Calculated properties

Q: What does r2SCAN meta-GGA give for CoNi2Sc (space group P63/mmc)?
A: The energy of formation is -0.22 eV per atom.

Task: estimate the r2SCAN+rVV10 result for MnNi2P2 (space group P-4m2).
Answer: density 5.32 g/cm³, cohesive energy 4.46 eV/atom and states at Fermi level 0.553 per eV per atom

Q: What does r2SCAN+rVV10 give for CsP2Rh2 (space group I4/mmm)?
A: The net moment is 0.00 μB per atom.

Task: estimate the HSE06 hybrid DFT result for t-barium tin tetrafluoride.
Answer: calculated band gap 4.48 eV